DFT results

According to DFT-r2SCAN, a P(Zn) center in zinc blende ZnS has a d_min(P–S), q = +3 of 2.08 Å, a P displacement from the ideal lattice site, charge state +3 of 0.01 Å, a d_min(P–S), q = -1 of 2.32 Å, a P displacement from the ideal lattice site, charge state -1 of 0.85 Å, a d_min(P–S), q = -2 of 2.29 Å and a P displacement from the ideal lattice site, charge state -2 of 1.42 Å.
According to DFT-HSE06, a P(i) center in Ge4Se3S (P-1, triclinic) (atomically ordered alloy) has a d_min(P–S), q = +3 of 2.07 Å, a d_min(P–S), q = +1 of 2.07 Å and a d_min(P–S), q = -1 of 2.05 Å.